First-principles data

monoclinic In6CuRh5 (#10) / r²SCAN / ε_2^inter(3 eV) 9.3 / ε_2^inter(5 eV) 10
La2Te (I4/mmm) / r2SCAN+rVV10 / ε_2^inter(0.5 eV) 53 / ε_2^inter(0.75 eV) 40 / ε_2^inter(1 eV) 40 / ε_2^inter(1.25 eV) 26 / ε_2^inter(1.5 eV) 19 / ε_2^inter(2 eV) 11
tetragonal Sn4Cu3PtCa2 (#115) / r²SCAN / ε_2^inter(3 eV) 10 / ε_2^inter(5 eV) 6.6
tetragonal RhCr3V4 (#123) / r²SCAN / ε_2^inter(0.5 eV) 81 / ε_2^inter(0.75 eV) 49 / ε_2^inter(1 eV) 39 / ε_2^inter(1.25 eV) 32 / ε_2^inter(1.5 eV) 31 / ε_2^inter(2 eV) 29
hexagonal Nb2TaB6 (#191) / r²SCAN / ε_2^inter(0.5 eV) 57 / ε_2^inter(0.75 eV) 30 / ε_2^inter(1 eV) 24 / ε_2^inter(1.25 eV) 19 / ε_2^inter(1.5 eV) 17 / ε_2^inter(2 eV) 19
tetragonal RuNiCaAs2 (#119) / r²SCAN / ε_2^inter(0.5 eV) 72 / ε_2^inter(0.75 eV) 40 / ε_2^inter(1 eV) 22 / ε_2^inter(1.25 eV) 20 / ε_2^inter(1.5 eV) 17 / ε_2^inter(2 eV) 15
CaRh2Al (P4/mmm) / r²SCAN / ε_2^inter(0.5 eV) 24 / ε_2^inter(0.75 eV) 31 / ε_2^inter(1 eV) 31 / ε_2^inter(1.25 eV) 28 / ε_2^inter(1.5 eV) 21 / ε_2^inter(2 eV) 16
orthorhombic Ga5InMg2 (#55) / r²SCAN / ε_2^inter(0.5 eV) 135 / ε_2^inter(0.75 eV) 143 / ε_2^inter(1 eV) 108 / ε_2^inter(1.25 eV) 64 / ε_2^inter(1.5 eV) 34 / ε_2^inter(2 eV) 16
cubic SnZnRhLi (#216) / r²SCAN / ε_2^inter(0.5 eV) 33 / ε_2^inter(0.75 eV) 16 / ε_2^inter(1 eV) 6.3 / ε_2^inter(1.25 eV) 3.7 / ε_2^inter(1.5 eV) 2.5 / ε_2^inter(2 eV) 6.7
MgRh2Cu (C2/m) / r²SCAN / ε_2^inter(3 eV) 11 / ε_2^inter(5 eV) 5.8
tetragonal Sn2La2Sr (#127) / r²SCAN / ε_2^inter(0.5 eV) 34 / ε_2^inter(0.75 eV) 25 / ε_2^inter(1 eV) 19 / ε_2^inter(1.25 eV) 20 / ε_2^inter(1.5 eV) 20 / ε_2^inter(2 eV) 18
Ba4LaZr3O12 (Im-3m) / r²SCAN / ε_2^inter(0.5 eV) 2.7 / ε_2^inter(0.75 eV) 0.60 / ε_2^inter(1 eV) 0.38 / ε_2^inter(1.25 eV) 0.20 / ε_2^inter(1.5 eV) 0.14 / ε_2^inter(2 eV) 0.07
monoclinic GaMg2As (#8) / r²SCAN / ε_2^inter(3 eV) 16 / ε_2^inter(5 eV) 9.7
tetragonal Au2CaGe2 (#139) / r²SCAN / ε_2^inter(3 eV) 18 / ε_2^inter(5 eV) 6.4
Pd3PtAu2 (P4/mmm) / r²SCAN / ε_2^inter(3 eV) 11 / ε_2^inter(5 eV) 4.7
tetragonal ZnRh4Sr2Ge3 (#115) / r²SCAN / ε_2^inter(0.5 eV) 70 / ε_2^inter(0.75 eV) 48 / ε_2^inter(1 eV) 34 / ε_2^inter(1.25 eV) 28 / ε_2^inter(1.5 eV) 22 / ε_2^inter(2 eV) 17
monoclinic GaInAu2 (#11) / r²SCAN / ε_2^inter(0.5 eV) 93 / ε_2^inter(0.75 eV) 72 / ε_2^inter(1 eV) 70 / ε_2^inter(1.25 eV) 47 / ε_2^inter(1.5 eV) 40 / ε_2^inter(2 eV) 23
monoclinic InPd4Ta (#12) / r²SCAN / ε_2^inter(0.5 eV) 58 / ε_2^inter(0.75 eV) 48 / ε_2^inter(1 eV) 32 / ε_2^inter(1.25 eV) 26 / ε_2^inter(1.5 eV) 21 / ε_2^inter(2 eV) 21
orthorhombic PdRhW (#63) / r²SCAN / ε_2^inter(3 eV) 31 / ε_2^inter(5 eV) 10
hexagonal SnRhTb (#189) / r²SCAN / ε_2^inter(0.5 eV) 36 / ε_2^inter(0.75 eV) 17 / ε_2^inter(1 eV) 18 / ε_2^inter(1.25 eV) 16 / ε_2^inter(1.5 eV) 20 / ε_2^inter(2 eV) 18
YNbB4 (Immm) / r²SCAN / ε_2^inter(0.5 eV) 38 / ε_2^inter(0.75 eV) 45 / ε_2^inter(1 eV) 37 / ε_2^inter(1.25 eV) 27 / ε_2^inter(1.5 eV) 24 / ε_2^inter(2 eV) 18
cubic ZnNiZrSc (#216) / r²SCAN / ε_2^inter(3 eV) 15 / ε_2^inter(5 eV) 7.4
YZrNbN3 (P21/m) / r²SCAN / ε_2^inter(3 eV) 8.5 / ε_2^inter(5 eV) 7.6
monoclinic Bi6InCa2 (#12) / r2SCAN+rVV10 / ε_2^inter(0.5 eV) 105 / ε_2^inter(0.75 eV) 55 / ε_2^inter(1 eV) 41 / ε_2^inter(1.25 eV) 39 / ε_2^inter(1.5 eV) 36 / ε_2^inter(2 eV) 24